crystal  symmetry  case  theory  remark  result
scandium trialuminide  Pm$\bar{3}$m, No. 221  L12 structure, in tension along [210], other stresses relaxed  r2SCAN  this method missed its lab check  ideal tensile strength (first peak of the true stress) 12.3 GPa; ratio of the ideal strength to the Young's modulus 0.063
Bi substituting for Au at the Σ7 (321)[-111] symmetric tilt grain boundary in fcc Au  -  one Bi atom per 0.32 nm² of boundary, pulled along its normal at 0 K with the lateral lattice held, 44-site bicrystal 5.1 Å across at its narrowest with boundaries 12 Å apart  RPBE  not checked against measurements; a rearranged structure's, as its atoms slid first; usually a few % past an instability  ideal tensile strength (the highest normal stress) 5.5 GPa
perfect-crystal IrAl (CsCl structure type)  -  pulled normal to (112) at 0 K with the lateral lattice held and no shear, in its smallest cell, which allows no slip  RPBE  not checked against measurements  ideal tensile strength (the highest normal stress) 29.7 GPa
nickel germanide  Pnma, No. 62  MnP-type structure, axes b < a < c, in tension along [100], other stresses relaxed  PBEsol  the same calculation in r2SCAN missed its lab check  ideal tensile strength (first peak of the true stress) 13.0 GPa